DD-r2SCAN predicts that Rh replacing Hf (RhHf) in monoclinic HfO₂ (M_tot = 1 μ_B at q = 0, M_tot = 0 μ_B at q = -1) (remark: the host also self-traps holes; such values missed their lab check) has a full width at half maximum of the emission band at 0 K for hole capture at charge -1 of 0.50 eV.

HSE06 gives an In-vacancy complex (InSi–VSi) in Si (M_tot = 2 μ_B at q = -1, M_tot = 1 μ_B at q = -2) (remark: it has rearranged away from the named sites; the spin is unsure; such values missed their lab check) a full width at half maximum of the emission band at 0 K for hole capture at charge -2 of 0.08 eV.

r²SCAN predicts that interstitial Pt in alpha-quartz SiO2 (P3221) (net spin 1 μB at charge +1 and 0 μB at charge 0) (remark: such values missed their lab check) has an emission FWHM at 0 K for electron capture in charge state +1 of 0.53 eV and a full width at half maximum of the emission band at 0 K for hole capture at charge 0 of 0.53 eV.

HISS predicts that interstitial W in wurtzite GaN (P63mc) (net spin 2 μB at charge +2 and 1 μB at charge +1, in a metastable form at charge +1) (remark: such values missed their lab check) has a full width at half maximum of the emission band at 0 K for hole capture at charge +1 of 0.39 eV.

HSE06 predicts that an oxygen divacancy (VO–VO) in beta-Ga₂O₃ (C2/m) (3-fold Ga-coordinated O site (mean distance 1.91 Å) and 4-fold Ga-coordinated O site (mean distance 2.01 Å), total magnetic moment 1 μB for q = +3 and 0 μB for q = +2, metastable configuration for q = +2) (remark: one charge is never the lowest (negative U); the pair isn't bound at some charges; such values missed their lab check) has an emission FWHM at 0 K for electron capture in charge state +3 of 0.45 eV.

DD-r2SCAN predicts that Sb replacing N (SbN) in β-Si₃N₄ (P6₃/m) (at the N site with 3 Si neighbors (average distance 1.74 Å), spin moment 1 μB in the -1 charge state and 0 μB in the -2 charge state, with the -2 charge state in a metastable structure) (remark: it has rearranged away from the named sites; one charge is never the lowest (negative U); such values missed their lab check) has a full width at half maximum of the emission band at 0 K for hole capture at charge -2 of 0.80 eV.

DD-r2SCAN gives S replacing O (SO) in ZnGaInO₄ (P2/m) (ordered cation arrangement, at the O site with 1 Ga and 3 In nearest neighbours, mean distance 2.15 Å, net magnetization 1 μB in charge state +1 and 0 μB in charge state 0, metastable structure in charge state +1) (remark: one charge is never the lowest (negative U); such values missed their lab check) an emission FWHM at 0 K for electron capture in charge state +1 of 0.51 eV.

HISS predicts that Mn replacing Hf (MnHf) in ordered Hf₀.₅Zr₀.₅O₂ (Pc) (M_tot = 3 μ_B at q = 0, M_tot = 4 μ_B at q = -1) (remark: such values missed their lab check) has an emission FWHM at 0 K for electron capture in charge state 0 of 0.69 eV.

HSE06 predicts that Cu on Ge's site in diamond-cubic Ge (Fd-3m) (net spin 2 μB at charge -1 and 1 μB at charge -2) (remark: the spin is unsure; such values missed their lab check) has an emission FWHM at 0 K for electron capture in charge state -1 of 0.08 eV and a full width at half maximum of the emission band at 0 K for hole capture at charge -2 of 0.04 eV.

r²SCAN gives Rh replacing Si (RhSi) in 4H-SiC (at a hexagonal (h) Si lattice site, total spin moment 0 μB in the +1 charge state and 1 μB in the 0 charge state) (remark: such values missed their lab check) an emission FWHM at 0 K for electron capture in charge state +1 of 0.36 eV and a full width at half maximum of the emission band at 0 K for hole capture at charge 0 of 0.35 eV.

HISS gives Ni replacing Si (NiSi) in zincblende Si₀.₅Ge₀.₅ (ordered-alloy cell, N↑ − N↓ equivalent to 1 μB with defect charge +1 and 2 μB with defect charge 0) (remark: the same atoms are lower as another defect; the spin is unsure; such values missed their lab check) an emission FWHM at 0 K for electron capture in charge state +1 of 0.08 eV.

r²SCAN predicts that C replacing N (CN) in AlN (M_tot = 1 μ_B at q = +4, M_tot = 0 μ_B at q = +3) (remark: it has rearranged away from the named sites; one charge is never the lowest (negative U); the spin is unsure; a lower electronic state was found; an unsure charge correction; one charge would lose its carrier to a band; such values missed their lab check) has an emission FWHM at 0 K for electron capture in charge state +4 of 0.55 eV.

r²SCAN gives a Ru interstitial defect (Ruᵢ) in α-Al₂O₃ (R-3c) (M_tot = 0 μ_B at q = +2, M_tot = 1 μ_B at q = +1) (remark: such values missed their lab check) a full width at half maximum of the emission band at 0 K for hole capture at charge +1 of 0.81 eV.

DD-r2SCAN gives Sn replacing Zn (SnZn) in zincblende ZnS (M_tot = 1 μ_B at q = +1, M_tot = 0 μ_B at q = 0) (remark: such values missed their lab check) an emission FWHM at 0 K for electron capture in charge state +1 of 0.22 eV and a full width at half maximum of the emission band at 0 K for hole capture at charge 0 of 0.24 eV.

DD-r2SCAN predicts that a monovacancy (VC) in C (Fd-3m) (M_tot = 0 μ_B at q = +2, M_tot = 1 μ_B at q = +1) (remark: such values missed their lab check) has an emission FWHM at 0 K for electron capture in charge state +2 of 0.26 eV.